DFT results

When amorphous Fe44B35Co21 is calculated with DFT (r2SCAN) (remark: a learned potential made the glass), the density is 7.284 g/cm³, the mean coordination is 11.7, the mean bond length is 2.361 Å and the formation energy is -0.0382 eV/atom.
When a-Hf<sub>22.7</sub>Si<sub>6.3</sub>Zr<sub>4.3</sub>O<sub>66.7</sub> is calculated with r²SCAN+rVV10 (remark: a learned potential made the glass), the density is 7.468 g/cm³, the Young's modulus is 130 GPa, the mean coordination of the cations is 5.88, the mean bond length is 2.042 Å and the formation energy is -3.56 eV/atom.
When a-Al<sub>20</sub>P<sub>8.6</sub>Si<sub>4.6</sub>La<sub>2.5</sub>O<sub>64.3</sub> is calculated with r²SCAN with HSE06's shift (remark: a learned potential made the glass), the refractive index at 633 nm is 1.617.
When a-In<sub>25.2</sub>Sn<sub>5.8</sub>Al<sub>5</sub>Ga<sub>2.7</sub>O<sub>61.2</sub> is calculated with DFT (r2SCAN) (remark: a learned potential made the glass), the static dielectric constant is 15.2.